Calculated properties

PbB2ZrSO5 [P1]; SevenNet-l3i5 (machine-learned potential); formation energy: -2.2 eV/atom
Pb4SnSTe4 [R-3m]; PET-OMat-S (machine-learned potential); formation energy: -0.4 eV/atom
MnAlSn [Pnma]; DFT (PBEsol); formation energy: 0.0 eV/atom
ScLiTe2 [R3m]; PET-OMAD-S+D3(BJ) (machine-learned potential); formation energy: -1.1 eV/atom
La3SeS2 [P-3m1]; PET-OMAD-S (machine-learned potential); formation energy: -2.0 eV/atom
InGa3N3As [P3m1]; BEEF-vdW; formation energy: 0.0 eV/atom
KScPo2 [P63/mmc]; PET-MAD-S 1.6 (machine-learned potential); formation energy: -1.2 eV/atom
Rh6AsP3 [Fmm2]; SCAN (remark: doubtful: it includes the strain energy of another functional's geometry); formation energy: -0.7 eV/atom
Ir2PdPtO8 [Immm]; HSE06 hybrid DFT; formation energy: -0.5 eV/atom
CsVN2 [Fd-3m]; OFR2; formation energy: -1.0 eV/atom
K2Na2TiTe4 [C222]; DFT (PBEsol); formation energy: -0.8 eV/atom
BiSb3Se2Te4 [Pm]; r²SCAN+rVV10 (remark: doubtful: it includes the strain energy of another functional's geometry); formation energy: -0.2 eV/atom